First-principles data

Compound	Space group	System	Theory	Remark	ΔEf [eV]
RbSiH3	P21/m	neutral H monovacancy (site 2 of 2), relative to the pure elements, supercell of 30 atoms	hybrid DFT (HSE06)	doubtful: it includes the strain energy of another functional's geometry	1.12
TiZrHf2S8	P3m1	neutral S monovacancy (site 5 of 8), relative to the pure elements, supercell of 36 atoms	rVV10	-	4.01
Ag4Y3Mg	P4/mmm	neutral Ag monovacancy, relative to the pure elements, supercell of 32 atoms	r2SCAN+SOC	doubtful: it includes the strain energy of another functional's geometry	1.16
LaPt2Zn4	P42/mnm	neutral Ar interstitial, 28-atom cell, from the pure elements	DFT (r2SCAN)	-	5.44
AlMnSc	Imma	neutral Sc-on-Al antisite defect, relative to the pure elements, supercell of 36 atoms	MACE-MPA-0 (machine-learned potential)	-	1.52
GaIr2Ta	P4/mmm	neutral Ta monovacancy, relative to the pure elements, supercell of 32 atoms	hybrid DFT (HSE06)	doubtful: it includes the strain energy of another functional's geometry	3.38
InCuPd2Sc4	R-3m	neutral In-on-Pd antisite defect, relative to the pure elements, supercell of 32 atoms	optB88-vdW	doubtful: it includes the strain energy of another functional's geometry	1.19
AlGa2In4As7	R3m	neutral Al-on-Ga antisite defect (site 1 of 2), relative to the pure elements, supercell of 56 atoms	DFT-PBEsol	-	-0.26
WSi2C3	P3m1	neutral C monovacancy (next to 3 Si and 1 W), relative to the pure elements, supercell of 24 atoms	TM	-	1.74
HfLi2Cs2Se4	C222	neutral Li-on-Hf antisite defect, relative to the pure elements, supercell of 36 atoms	SevenNet-0 (machine-learned potential)	-	3.20
KCuS	P63/mmc	neutral S vacancy, 24-atom cell, from the pure elements	DFT (r2SCAN)	-	3.73
CaCu2Zn3	P6/mmm	neutral Cu vacancy, 36-atom cell, from the pure elements	WC	doubtful: it includes the strain energy of another functional's geometry	1.21
Sr3CaAl8	Cm	neutral Sr vacancy (next to 12 Al, 3 Ca and 1 Sr), 36-atom cell, from the pure elements	rev-vdW-DF2	doubtful: it includes the strain energy of another functional's geometry	1.91
VTiTa3C5	R3m	neutral vanadium-on-Ti antisite defect, relative to the pure elements, supercell of 40 atoms	DFT (r2SCAN)	-	1.30
Zr6AuAg	I4/mmm	neutral Zr vacancy (next to 12 Zr), 32-atom cell, from the pure elements	r2SCAN+SOC	doubtful: it includes the strain energy of another functional's geometry	3.42
HgNO3I	Pnma	neutral interstitial Cu atom, relative to the pure elements, supercell of 48 atoms	rVV10	-	1.06
Ni3IrZr2Si4	P-4m2	neutral Ir monovacancy, relative to the pure elements, supercell of 40 atoms	DFT-PBEsol	-	2.00
TiMo2Se2Te4	P3m1	neutral Te vacancy (site 1 of 4), 36-atom cell, from the pure elements	hybrid DFT (HSE06)	doubtful: it includes the strain energy of another functional's geometry	2.90
Al8Ge	I4/mmm	neutral Ge-on-Al antisite defect (next to 11 Al and 1 Ge), 27-site supercell, μ_Ge at the Ge-rich limit	DFT-PBEsol	-	0.30
PtCo2Y5	Fmmm	neutral Pt monovacancy, relative to the pure elements, supercell of 32 atoms	OFR2	doubtful: it includes the strain energy of another functional's geometry	3.82
Y3AsS2	Immm	neutral interstitial B atom, relative to the pure elements, supercell of 30 atoms	vdW-DF3-opt2	doubtful: it includes the strain energy of another functional's geometry	2.78
BiLa2O5	C2	neutral La monovacancy (site 3 of 4), relative to the pure elements, supercell of 32 atoms	DFT (LDA)	doubtful: it includes the strain energy of another functional's geometry	12.25
Ir3La7	P63mc	neutral Ir-on-La antisite defect (site 3 of 3), 40-site supercell, μ_La at the La-rich limit	DFT-PBEsol	-	2.69
SnZn8Cu4	C2/m	neutral Zn monovacancy (14-fold site), relative to the pure elements, supercell of 26 atoms	DFT (r2SCAN)	-	0.37
IrKCs2H6	Fm-3m	neutral Cs monovacancy, relative to the pure elements, supercell of 40 atoms	WC	doubtful: it includes the strain energy of another functional's geometry	2.94
MgPd14In	P4/mmm	neutral H interstitial, 32-atom cell, from the pure elements	DFT (r2SCAN)	-	-0.13
Ga2Mg3O6	R3m	neutral Ga monovacancy (5-fold site), relative to the pure elements, supercell of 33 atoms	hybrid DFT (HSE06)	doubtful: it includes the strain energy of another functional's geometry	10.10
LiRbSiF6	P312	neutral interstitial O atom, relative to the pure elements, supercell of 27 atoms	DFT (LDA)	doubtful: it includes the strain energy of another functional's geometry	2.04
AlYGe2O7	C2	neutral interstitial Ge, relative to the pure elements, supercell of 33 atoms	DFT (LDA)	doubtful: it includes the strain energy of another functional's geometry	3.27
PdZrMg	P31m	neutral interstitial B atom, relative to the pure elements, supercell of 27 atoms	r2SCAN+D3(BJ)+SOC	doubtful: it includes the strain energy of another functional's geometry	-0.18
VCa5O6	C2/m	neutral Ca monovacancy (site 1 of 3), relative to the pure elements, supercell of 36 atoms	r2SCAN+D3(BJ)	not the ground state; doubtful: it includes the strain energy of another functional's geometry	3.43
FeW2Ta3	P4/mmm	neutral Fe monovacancy, relative to the pure elements, supercell of 24 atoms	r2SCAN+rVV10	-	2.42